First-principles data

formula, space group, system, method, remark, result
Ag2BeSiSe4, "I-4, #82", electrons as charge carriers, HSE06 with spin–orbit coupling, -, thermoelectric power at 900 K and a carrier density of 1e+18 cm⁻³ -422 μV/K; thermoelectric power at 900 K and a carrier density of 1e+19 cm⁻³ -233 μV/K; thermoelectric power at 900 K and a carrier density of 1e+20 cm⁻³ -101 μV/K
RbSH, P21/m, holes, r2SCAN with spin–orbit coupling, -, thermoelectric power at 900 K and a carrier density of 1e+18 cm⁻³ 796 μV/K; thermoelectric power at 900 K and a carrier density of 1e+19 cm⁻³ 598 μV/K; thermoelectric power at 900 K and a carrier density of 1e+20 cm⁻³ 402 μV/K; thermoelectric power at 900 K and a carrier density of 1e+21 cm⁻³ 217 μV/K
TaRhSi, "Pnma, #62", electrons as charge carriers, HSE06 with spin–orbit coupling, -, thermoelectric power at 900 K and a carrier density of 1e+18 cm⁻³ 2 μV/K; thermoelectric power at 900 K and a carrier density of 1e+19 cm⁻³ 2 μV/K; thermoelectric power at 900 K and a carrier density of 1e+20 cm⁻³ 0 μV/K; thermoelectric power at 900 K and a carrier density of 1e+21 cm⁻³ -16 μV/K
AuInGeS3, "Cmcm, #63", electrons as charge carriers, r2SCAN with spin–orbit coupling, "The undoped crystal's own electrons and holes change the coefficient by 10 μV/K or more up to 10¹⁸ per cm³ at 900 K, and the second set's often at heavier doping and lower temperature too. Those values hang on the gap, and on giving electrons and holes the same relaxation time. r2SCAN usually makes a gap too narrow. HSE06 gives these bands a gap of 1.23 eV", thermoelectric power at 900 K and a carrier density of 1e+18 cm⁻³ -527 μV/K; thermoelectric power at 900 K and a carrier density of 1e+19 cm⁻³ -396 μV/K; thermoelectric power at 900 K and a carrier density of 1e+20 cm⁻³ -224 μV/K; thermoelectric power at 900 K and a carrier density of 1e+21 cm⁻³ -117 μV/K
Bi3AsS6, Cmc21, holes, r2SCAN with spin–orbit coupling, "The undoped crystal's own electrons and holes change the coefficient by 10 μV/K or more up to 10¹⁸ per cm³ at 900 K, and the second set's often at heavier doping and lower temperature too. Those values hang on the gap, and on giving electrons and holes the same relaxation time. r2SCAN usually makes a gap too narrow. HSE06 gives these bands a gap of 1.38 eV", thermoelectric power at 900 K and a carrier density of 1e+18 cm⁻³ 391 μV/K; thermoelectric power at 900 K and a carrier density of 1e+19 cm⁻³ 552 μV/K; thermoelectric power at 900 K and a carrier density of 1e+20 cm⁻³ 363 μV/K; thermoelectric power at 900 K and a carrier density of 1e+21 cm⁻³ 164 μV/K
silver fluoride, "Pm-3m, #221", electrons as charge carriers, r2SCAN with spin–orbit coupling, "The undoped crystal's own electrons and holes change the coefficient by 10 μV/K or more up to 10¹⁹ per cm³ at 300 K, up to 10²⁰ at 600 K and up to 10²⁰ at 900 K, and the second set's often at heavier doping and lower temperature too. Those values hang on the overlap, and on giving electrons and holes the same relaxation time. r2SCAN can close a real gap. HSE06 gives these bands a gap of 1.18 eV", thermoelectric power at 900 K and a carrier density of 1e+18 cm⁻³ -40 μV/K; thermoelectric power at 900 K and a carrier density of 1e+19 cm⁻³ -41 μV/K; thermoelectric power at 900 K and a carrier density of 1e+20 cm⁻³ -53 μV/K
Ag2ZnScF7, "Imm2, #44", holes in the valence band, r2SCAN with spin–orbit coupling, "The holes are so heavy that they may hop rather than move in bands, which the calculation assumes", thermoelectric power at 900 K and a carrier density of 1e+18 cm⁻³ 823 μV/K; thermoelectric power at 900 K and a carrier density of 1e+19 cm⁻³ 625 μV/K; thermoelectric power at 900 K and a carrier density of 1e+20 cm⁻³ 426 μV/K; thermoelectric power at 900 K and a carrier density of 1e+21 cm⁻³ 223 μV/K
normal spinel lithium tetrachlorozincate, -, electrons as charge carriers, r2SCAN with spin–orbit coupling, -, thermoelectric power at 900 K and a carrier density of 1e+18 cm⁻³ -563 μV/K; thermoelectric power at 900 K and a carrier density of 1e+19 cm⁻³ -367 μV/K; thermoelectric power at 900 K and a carrier density of 1e+20 cm⁻³ -190 μV/K